DFT results

1. Mo at the Σ5 (310)[001] symmetric tilt grain boundary in fcc Rh, substituting for Rh 2.3 Å from the boundary plane, one solute atom per 0.91 nm²: r²SCAN (remark: this method missed its lab check) energy change on moving the solute from a substitutional site in bulk Rh to the segregation site -0.04 eV
2. gas-phase dissociative electron attachment e⁻ + GeMe3Cl → GeMe2Cl⁻ + CH3: r2SCAN-D4//ωB97X-D3(BJ) (remark: not checked against measurements) thermodynamic threshold (T = 0 K) 1.22 eV
3. gas-phase DEA channel GaH₂(AsH₃) + e⁻ → GaH₂⁻ + AsH₃: r2SCAN-D4//ωB97X-D3(BJ) (remark: not checked against measurements) thermodynamic threshold (T = 0 K) -0.66 eV
4. a-InGaZnO (In:Ga:Zn = 1:3:6), Zn atom (bonded to 4 O; 2.37 Å from the defect) at an O vacancy holding one H (charge -1; as H on metal; the missing O was bonded to 1 In, 2 Ga and 1 Zn; nearest metals Ga at 1.7 Å, Ga at 1.7 Å, Zn at 1.9 Å, In at 2.6 Å and Ga at 3.2 Å): LAK on r2SCAN geometries (remark: such values missed their lab check; a learned potential made the glass; metals trap two of the electrons, and in HSE06 such forms are almost never as stable as charge +1) ⁶⁷Zn quadrupolar coupling constant C_Q 36.7 MHz